{"formula": "orthorhombic Sr2Cu3O5", "sg": "Cmmm, orthorhombic", "xc": "r²SCAN", "modulus of elasticity in shear [GPa]": 58.1, "E-modulus [GPa]": 149, "negative ratio of transverse to axial strain": 0.29, "mass density [g/cc]": 5.63, "bulk modulus [GPa]": 103, "A^U": 2.2}
{"formula": "Mo4Ni2C", "sg": "Fd-3m", "xc": "r²SCAN", "calculated electronic band gap [eV]": 0.0}
{"formula": "BaBiSe2F", "sg": "P4/nmm", "xc": "r2SCAN+rVV10", "hole eff. mass (ab plane) [m_e]": 0.40, "m_h* (∥ c) [m_e]": 20}
{"formula": "orthorhombic ScPdGa2", "sg": "Pnma, orthorhombic", "xc": "r²SCAN", "CIELAB lightness L*": 80, "redness (a*)": -2, "colour coordinate b*": 3, "C*_ab": 3}